Calculated properties

C7H8CdN4O5S in #4 / r2SCAN+rVV10 / electrons per atom (filled shells, N 2p) 3.5 / band centre from the valence band top (filled shells, N 2p) -4.34 eV / electrons per atom (filled shells, H 1s) 0.6 / band centre from the valence band top (filled shells, H 1s) -6.16 eV / electrons per atom (filled shells, S 3p) 1.2 / band centre from the valence band top (filled shells, S 3p) -5.75 eV
KCuHfSe2S in #63 / DFT-r2SCAN / energy above hull 0.0 meV/atom / cohesive energy 4.55 eV/atom / density 5.71 g/cm³ / formation energy with spin-orbit coupling -1.360 eV/atom
MgHfPt2Al2 in P-3m1 / DFT-r2SCAN / unscreened plasma energy of free electrons 5.51 eV / least unscreened plasma energy over polarisations 5.36 eV / lowest plasmon 15.82 eV / sunlight absorbed by an opaque piece 39 % / daylight through a 10 nm film 28 % / width of hyperbolic range 0.00 eV
Sr2Au2Sb in #71 / r2SCAN+rVV10 / elastic constant (C11) 84.8 GPa / elastic constant (C12) 40.0 GPa / elastic constant (C13) 51.2 GPa / elastic constant (C22) 75.7 GPa / elastic constant (C23) 39.1 GPa / elastic constant (C33) 77.1 GPa